Calculated properties

| Crystal | Case | Method | Remark | Gibbs energy of the reactant complex relative to the separated reactants (25 °C) [kJ/mol] | Gibbs energy of the transition state relative to the separated reactants (Ge-F forms, Ge-H breaks and H transfer, 25 °C) [kJ/mol] | Gibbs energy of the product complex relative to the separated reactants (25 °C) [kJ/mol] |
|---|---|---|---|---|---|---|
| the aqueous cleavage of the Ge-H bond of Ge(GeH3)3-H (a cluster model of germanium) by F⁻ | 3 further explicit waters, etchant at 1 mol/L, direct path with no adduct | PBE0-D3(BJ)/SMD//B3LYP-D4 | this method missed its lab check | 32.3 | 169.3 | 82.3 |